DFT results

r2SCAN meta-GGA gives RbGa2TiSbO8 (space group P42/m) a volume of 12.0 Å3/atom.

r2SCAN meta-GGA gives PtGe2O6 (space group Pbcn) a shear elastic modulus of 132 GPa and a tensile modulus of 337 GPa.

r2SCAN meta-GGA predicts that CsTi5O8 (space group P1) has a computed band gap E_g of 0.07 eV.

r2SCAN meta-GGA gives the (1-11) surface of Na12Nb4O15(O2) (space group P1) a surface energy per unit area of 0.43 J/m2.

r2SCAN meta-GGA gives Ca2PtSi (space group Cmcm) a magnetization M of 0.00 Bohr magnetons per atom.

r2SCAN meta-GGA predicts that Ba4Y2Cu6O13 (space group Pmmm) has a largest atom-resolved magnetic moment of 0.47 Bohr magnetons, a spontaneous magnetization of 0.00 T, a magnitude of the spin polarization at the Fermi level of 0.00 % and a magnetic energy difference ΔE = E_other − E_FM (lowest-energy other order) of -39 meV per magnetic atom.

r2SCAN meta-GGA gives Ag2Ta2O7 (space group Fd-3m) (remark: the magnetic order is undecided) a magnetization M of 0.18 Bohr magnetons per atom.

r2SCAN meta-GGA gives Li2ZnF4 (space group Cmmm) an E_form of -2.85 eV/atom.

GGA-PBEsol predicts that Pd16Se7 (space group I-43m) has a compression modulus of 135 GPa.

r2SCAN meta-GGA gives La6Zn2O6Te2Se3 (space group I-4m2) a calculated density of 6.20 g/cm3, an E_compound − E_competing phases of 4 meV/atom and an E_coh of 5.74 eV/atom.

r2SCAN+U predicts that Mg8CdMo15O32 (space group Cm) has a magnetization M of 0.04 Bohr magnetons per atom.

G₀W₀@r2SCAN (with r2SCAN's spin-orbit coupling added) predicts that Sr2MgHgP2F2 (space group P-4m2) has a computed minimum direct band gap (G0W0+SOC) of 2.14 eV and a computed ΔE_g (direct minus fundamental, SOC-corrected G0W0) of 0.00 eV.

r2SCAN+rVV10 gives Co2InSe2 (space group I4/mmm) a compression modulus of 47 GPa.

r2SCAN meta-GGA gives the (111) surface of YPd2Si (space group Pnma) a work function Φ of 3.74 eV.

r2SCAN meta-GGA predicts that Ga8As7P (space group F-43m) has a shear elastic modulus of 49 GPa and a tensile modulus of 120 GPa.

OFR2 predicts that TiTaAl2 (space group P4/mmm) has an E_form of -0.35 eV/atom.